Calculated properties

Crystal  Symmetry  Case  Theory  Result
Al3InB2N6  P3m1  at 10 GPa  HSE06@PBE  theoretical lowest direct band-gap energy E_dir 2.260 eV
NiCo2TiSi4  Pm  -  SevenNet-0 (machine-learned potential)  enthalpy of formation -0.5 eV per atom
SnMn  C2/m  -  PBEsol  average volume per atom 17 Å³/atom
C10H5ClSe3  P-1  -  RS-DDH  theoretical VBM–CBM gap 1.7 eV